DFT results

| formula | symmetry | case | method | remark | result |
|---|---|---|---|---|---|
| ytterbium(II) telluride | Fm-3m | (001)-oriented surface, 15.6 Å film | r²SCAN+D4 | 4f levels left out | CBM depth below vacuum 3.07 eV |
| ordered Sn1.5Si7.5Ge8Sb | Cm | middle pair | PBE | - | pair interaction energy (negative = attractive) 0.021 eV |